Q: What does B2GP-PLYP-D3(BJ)//ωB97X-D3(BJ) give for the gas-phase dissociative electron attachment e⁻ + Te(SiMe3)F → Te(SiMe3)⁻ + F (remark: not checked against measurements)?
A: The thermochemical threshold Eth(0 K) is 1.23 eV.